Task: estimate the HSE06 result for Ag replacing Mg in tetragonal MgC₂ (#136) (1 of 16 replaced).
Answer: calculated HOMO-LUMO gap 1.542 eV, total spin magnetic moment of the cell 1 Bohr magnetons and largest local magnetic moment (spin contribution) 0.409 Bohr magnetons